According to LAK + Boltzmann transport with a constant relaxation time, L21 Ni2TaAl (at the r2SCAN equilibrium geometry) (remark: the same calculation in r2SCAN missed its lab check on Hall coefficients for a constant mean free path; the lattice has imaginary phonons at 295 K in one or more functionals) has an ordinary RH at 295 K (low-field limit, negative if electron-like) of 1.43 ×10⁻¹⁰ m³/C.

At the HSE06 + Boltzmann transport with a constant mean free path level, SrPtGe (P213) (r2SCAN structure) (remark: the same calculation in r2SCAN missed its lab check) shows an ordinary RH at 295 K (low-field limit, negative if electron-like) of 11.5 ×10⁻¹⁰ m³/C.

At the LAK + Boltzmann transport with a constant mean free path level, hexagonal Ga1 Hf1 Pd1 (No. 190) (at the r2SCAN equilibrium geometry) (remark: the same calculation in r2SCAN missed its lab check; so anisotropic that a polycrystal's value can lie far from the mean) shows a weak-field ordinary Hall coefficient at 295 K with the magnetic field along the a axis of -1.51 ×10⁻¹⁰ m³/C, a low-field ordinary RH (295 K, H ∥ c) of -16.5 ×10⁻¹⁰ m³/C and a low-field ordinary Hall constant at 295 K, averaged over field directions (positive if hole-like) of -6.50 ×10⁻¹⁰ m³/C.

According to LAK + Boltzmann transport with a constant mean free path, rhombohedral Cu4 K1 Sb2 (No. 166) (at the r2SCAN equilibrium geometry) (remark: the same calculation in r2SCAN missed its lab check; the mean Hall coefficient's sign depends on the scattering that is assumed; so anisotropic that a polycrystal's value can lie far from the mean; numerically unsure, as it hardly conducts in one direction) has a weak-field ordinary Hall coefficient at 295 K with the magnetic field along the a axis of 19.0 ×10⁻¹⁰ m³/C, a low-field ordinary RH (295 K, H ∥ c) of 5.95 ×10⁻¹⁰ m³/C and a low-field ordinary Hall constant at 295 K, averaged over field directions (positive if hole-like) of 14.7 ×10⁻¹⁰ m³/C.